crystal	space group	theory	modulus of rigidity (Hill average) [GPa]	Hill Young's modulus E_H [GPa]
SnCSi	Cm, no. 8	PET-OMat-S (machine-learned potential)	55.27	140.4